Calculated properties

Within r2SCAN+U, scaled to measurement, CaF6Zn2 (No. 60) (ion: Mn2+) is found to have a r2SCAN+U-derived photon energy of Mn(II) emission of 2.253 eV.
Within r2SCAN+U, scaled to measurement, Ga2GeMgN4 (No. 31) is found to have a r2SCAN+U-derived photon energy of Mn(II) emission of 2.24 eV.
Within r2SCAN+U, scaled to measurement, Cl3MgTl (No. 62) is found to have a r2SCAN+U-derived photon energy of Mn(II) emission of 2.10 eV.
Within r2SCAN+U, scaled to measurement, S4SiZn2 (No. 121) is found to have a r2SCAN+U-derived photon energy of Mn(II) emission of 2.00 eV.
Within r2SCAN+U, scaled to measurement, Mg4TeSe2S (Pmn21) (ion: Mn2+, site: Mg) is found to have a r2SCAN+U-derived photon energy of Mn(II) emission of 2.32 eV.
Within r2SCAN+U, scaled to measurement, brucite H2MgO2 is found to have a r2SCAN+U-derived photon energy of Mn(II) emission of 1.61 eV.
AlMgO5P (No. 14) was studied in r2SCAN+U, scaled to measurement, where its r2SCAN+U-derived photon energy of Mn(II) emission equals 1.81 eV.
Within r2SCAN+U, scaled to measurement, CaNb4O11 (No. 182) is found to have a r2SCAN+U-derived photon energy of Mn(II) emission of 1.86 eV.
MgS3Zn2 (No. 9) was studied in r2SCAN+U, scaled to measurement, where its r2SCAN+U-derived photon energy of Mn(II) emission equals 2.23 eV.
Al2MgO4 spinel was studied in r2SCAN+U, scaled to measurement, where its r2SCAN+U-derived photon energy of Mn(II) emission equals 2.43 eV.
Within r2SCAN+U, scaled to measurement, Ba2CaWO6 (Fm-3m) is found to have a r2SCAN+U-derived photon energy of Mn(II) emission of 1.85 eV.
TlMgAsO4·6H2O (No. 31) was studied in r2SCAN+U, scaled to measurement, where its r2SCAN+U-derived photon energy of Mn(II) emission equals 1.74 eV.
Within r2SCAN+U, scaled to measurement, Ca2Ga2O5 (Ima2) is found to have a r2SCAN+U-derived photon energy of Mn(II) emission of 1.86 eV.
Within r2SCAN+U, scaled to measurement, Ca2Ge3O8 (C2/m) is found to have a r2SCAN+U-derived photon energy of Mn(II) emission of 2.07 eV.
Within r2SCAN+U, scaled to measurement, Ca2ZnF6 (P-31m) is found to have a r2SCAN+U-derived photon energy of Mn(II) emission of 2.18 eV.
Within r2SCAN+U, scaled to measurement, brownmillerite Al2Ca2O5 is found to have a r2SCAN+U-derived photon energy of Mn(II) emission of 1.92 eV.
(NH4)2Mg3(SO4)3(OH)2·2H2O (No. 36) was studied in r2SCAN+U, scaled to measurement, where its r2SCAN+U-derived photon energy of Mn(II) emission equals 1.98 eV.